Simulation summary

NiTi2O5 (space group Cmcm, no. 63) by r2SCAN → density 4.34 g/cm³, energy above competing phases 34 meV/atom, cohesive energy 6.29 eV/atom
Ag3AsO4 (trisilver arsenate) (space group P-43n, no. 218) by r2SCAN → density 6.63 g/cm³, energy above competing phases 9 meV/atom, cohesive energy 3.58 eV/atom; vs experiment: density = 6.66 g/cm³ (298 K)
NiCuAl3Ge (space group R3m, no. 160) by r2SCAN → density 5.00 g/cm³, energy above competing phases 82 meV/atom, states at Fermi level 0.30 per eV per atom
Na2ZnI4 (space group Pnma) by r²SCAN+rVV10 → density 4.06 g/cm³, energy above competing phases 8 meV/atom, cohesive energy 2.52 eV/atom
KSbS2 (space group C2/c, no. 15) by r²SCAN+rVV10 → density 3.26 g/cm³, energy above competing phases -24 meV/atom, cohesive energy 3.34 eV/atom; vs experiment: density = 3.26 g/cm³ (monoclinic, X-ray density)
Na2MgSi (space group P6_3/mmc, no. 194) by r²SCAN+rVV10 → density 1.75 g/cm³, energy above competing phases 4 meV/atom, cohesive energy 2.31 eV/atom
CrRh3O6 (space group Pc) by r2SCAN → density 7.61 g/cm³, energy above competing phases 28 meV/atom, cohesive energy 4.94 eV/atom
CsCuPSe3 (space group P21/c) by r2SCAN → density 4.41 g/cm³, cohesive energy 3.24 eV/atom
Hf3Ru3As2P (space group P-62m) by r2SCAN → density 12.05 g/cm³, energy above competing phases -1 meV/atom, cohesive energy 6.22 eV/atom, states at Fermi level 0.62 per eV per atom
LiGe (space group I4_1/amd, no. 141) by r2SCAN → density 4.17 g/cm³, energy above competing phases 114 meV/atom, cohesive energy 2.92 eV/atom, states at Fermi level 0.26 per eV per atom; vs experiment: LiGe (I41/a): density = 3.75 g/cm³
Rb3K3BaHfNb6O21 (space group R3, no. 146) by r2SCAN → density 5.58 g/cm³, energy above competing phases 16 meV/atom, cohesive energy 6.05 eV/atom
VIrGe (space group F-43m, no. 216) by r2SCAN → density 10.77 g/cm³, energy above competing phases -110 meV/atom, cohesive energy 5.79 eV/atom
GaAlH4S2BrCl5 (space group P1) by r²SCAN+rVV10 → density 2.35 g/cm³, energy above competing phases -29 meV/atom, cohesive energy 3.15 eV/atom
SiS2F12 (space group P-3) by r²SCAN+rVV10 → density 2.63 g/cm³, energy above competing phases 13 meV/atom, cohesive energy 3.74 eV/atom
In2ClF2 (space group I4/mmm, no. 139) by r²SCAN+rVV10 → density 5.54 g/cm³, energy above competing phases 148 meV/atom, cohesive energy 3.45 eV/atom, states at Fermi level 0.35 per eV per atom
Gd2C (space group P-3m1) by r2SCAN → density 7.64 g/cm³, states at Fermi level 0.45 per eV per atom
NaMg5CdInO8 (space group Pm, no. 6) by r2SCAN → density 3.94 g/cm³, energy above competing phases 170 meV/atom, cohesive energy 4.56 eV/atom
Tl8Cd3Zn9Te16 (space group P2, no. 3) by r2SCAN → density 6.97 g/cm³, energy above competing phases 41 meV/atom, cohesive energy 2.39 eV/atom
KBa3Ti4H4O8 (space group P4/mmm, no. 123) by SCAN → density 5.12 g/cm³, states at Fermi level 0.14 per eV per atom
Gd2O3 (gadolinium sesquioxide) (space group C2/m, no. 12) by r2SCAN → density 8.34 g/cm³, energy above competing phases 31 meV/atom, cohesive energy 7.00 eV/atom; vs experiment: Gd2O3 (Ia-3): density = 7.407 g/cm³ (291 K, pycnometry)
Li3CaHf12N16 (space group Im-3m, no. 229) by r2SCAN → density 11.18 g/cm³, energy above competing phases 51 meV/atom, cohesive energy 6.78 eV/atom, states at Fermi level 0.11 per eV per atom
Cs4CaMg2Br4Cl6 (space group Cmce) by r2SCAN → density 3.31 g/cm³, energy above competing phases 37 meV/atom, cohesive energy 3.47 eV/atom
TiMnB4 (space group P6/mmm, no. 191) by r2SCAN → density 4.96 g/cm³, cohesive energy 6.17 eV/atom, states at Fermi level 0.127 per eV per atom
Hf4Ru7As6 (space group Im-3m, no. 229) by PBEsol → density 11.87 g/cm³, energy above competing phases -18 meV/atom, states at Fermi level 0.48 per eV per atom